First-principles data

[r²SCAN] Mn₂RuAg [#129]: ρ_calc = 8.93 g/cc, energy relative to competing phases = 29 meV per atom, cohesive energy of the solid = 3.98 eV/atom, DOS at the Fermi level = 0.65 per eV per atom
[r²SCAN+rVV10] TlBiMn₂O₆ [#146]: maximum local moment m_max = 2.38 μB, saturation magnetic polarisation Js = 0.00 T, E(lowest non-FM order) − E(FM) = -19 meV per magnetic atom
[r²SCAN] V₄ZnSi₇ (001) [#15]: surface energy = 2.00 J m-2
[r²SCAN] La₆Zn₂O₆Te₂Se₃ [#44]: heat of formation = -2.80 eV/atom
[r²SCAN, for its lowest face] CsZr₉Se₁₂ [#189]: surface formation energy per unit area = 0.18 J m-2, work function = 1.76 eV
[PBEsol] Zr₅Cd₄SnB₈ [#160]: bulk modulus B0 = 136 GPa
[r²SCAN] Ti2InB2 [P-6m2]: total magnetic moment per atom = 0.00 μ_B/atom
[r²SCAN] Mo₆Os₇Ir₂N₃ [#25]: total magnetic moment per atom = 0.00 μ_B/atom
[r²SCAN+rVV10] zinc orthoborate [#2]: heat of formation = -2.10 eV/atom
[the study of a defect (r²SCAN, against HSE06's band edges)] BiTe₂O₅I [#38], Sb on the Te site: defect formation energy E_f (EF at midgap, most favorable chemical potentials) = 0.68 eV
[r²SCAN] ScZr2SnN2 [P63/mmc], (10-12) surface: surface energy = 1.49 J m-2
[r²SCAN+rVV10] lanthanum niobate (012) [#14]: surface energy = 1.06 J m-2
[r²SCAN+U] Ge₄V₂O₁₃ [#5]: total magnetic moment per atom = 0.00 μ_B/atom
[r²SCAN+U+rVV10] nickel(II) nitrate (11-20) [#148]: surface energy = 0.57 J m-2
[r²SCAN] Ti2FeCo3Si2 [Pn-3m]: total magnetic moment per atom = 0.38 μ_B/atom
[HSE06] K₃DySc₂O₆ [#12]: cell volume per atom = 14.5 Å3/atom
[r²SCAN] CsPd14AgBS2 [P3]: modulus of rigidity (G) = 25 GPa, Young's modulus = 67 GPa
[r²SCAN] BaCu₃Al₂ [#65]: heat of formation = -0.13 eV/atom
[the study of doping limits (r²SCAN, against HSE06's band edges)] Cd₂Sn₃O₈ [#212]: p-type Fermi-level pinning energy above the valence-band maximum = 2.53 eV, n-type dopability limit below the conduction-band minimum (CBM) = -1.48 eV
[r²SCAN] K2PaSbO6 [Fm-3m]: cell volume per atom = 14.4 Å3/atom
[r²SCAN] ZnBe₃Te₄ [#121]: total magnetic moment per atom = 0.00 μ_B/atom
[r²SCAN] lead dioxide [#62]: ρ_calc = 9.93 g/cc, energy relative to competing phases = 65 meV per atom, cohesive energy of the solid = 3.73 eV/atom, DOS at the Fermi level = 0.02 per eV per atom [experiment: PbO2 (P42/mnm): cohesive energy = 3.354 eV per atom (standard enthalpy of atomisation at 298 K); PbO2 (phase not stated): density = 9375 kg/m³ (tetragonal)]
[vdW-DF-cx] Ga(TeO3)(OH) [P21/m]: total magnetic moment per atom = 0.00 μ_B/atom
[r²SCAN] Ti₂Ge [#189]: bulk modulus B0 = 141 GPa
[r²SCAN+rVV10] Sc5Te4Se4 [C2/m], (100) surface: surface energy = 0.54 J m-2
[r²SCAN] Zn₄Ti₃Ge₃O₁₆ (1-10) [#1]: surface energy = 1.06 J m-2
[PBEsol] BaZn₂Ga₂N₄ [#84]: cell volume per atom = 12.9 Å3/atom
[r²SCAN] Ca₂Ir₂Al [#71]: calculated Eg = 0.00 eV
[r²SCAN0] Sr₁₆LaHf₁₅O₄₇F [#1]: cell volume per atom = 13.8 Å3/atom
[r²SCAN+U] Sr₃FeGaO₆ [#65]: maximum local moment m_max = 3.76 μB, saturation magnetic polarisation Js = 0.00 T, E(lowest non-FM order) − E(FM) = -47 meV per magnetic atom
[r²SCAN] Hf₂GeSiO₈ [#119]: calculated Eg = 5.69 eV
[r²SCAN] Cu₂Sc₂O₅ (010) [#33]: surface energy = 1.23 J m-2